Simulation summary

At the transition-state theory on r2SCAN+rVV10 level, the etch step (*O)2SiF2 + HF(g) + NH3(g) → (*O)SiF3 + *OH + NH3(g) (HF breaking the Si-O back bond, with NH3 as the proton's relay) on fluorine-terminated (0001) surface of α-quartz SiO2 (9.7 F atoms per nm²) (1.44 nm² cell) (remark: this method missed its lab check on barriers; a barrierless path may exist; a higher saddle may lie on the way; the products lie above the transition state; the saddle covers only a later part of the step) shows a log₁₀ k at 25 °C (barrier crossing from the start of the path, k in s⁻¹) of 10.7, a log₁₀ k at 250 °C (barrier crossing from the start of the path, k in s⁻¹) of 11.6 and a log₁₀ k at 600 °C (barrier crossing from the start of the path, k in s⁻¹) of 12.1.